Task: estimate the DD-PBE0 on HSE06 geometries result for the hydrogen–magnesium complex (H(i)–Mg(Hf)) in HfO2 (Pca21, #29) (charge 0, spin 1/2, about C1 symmetry) (remark: this charge is never the stable one; the electron may be partly the host's own).
Answer: net spin on all the H atoms 0.00 electrons, net spin on all the Hf atoms -0.02 electrons, net spin on all the Mg atoms -0.01 electrons and net spin on all the O atoms 1.03 electrons

Task: estimate the DD-PBE0 on HSE06 geometries result for interstitial H in ZrSiO4 (I41/amd) (charge 0, spin 1/2, about C1 symmetry) (remark: this charge is never the stable one).
Answer: net spin on all the H atoms 0.02 electrons, net spin on all the O atoms 0.21 electrons, net spin on all the Si atoms 0.02 electrons and net spin on all the Zr atoms 0.75 electrons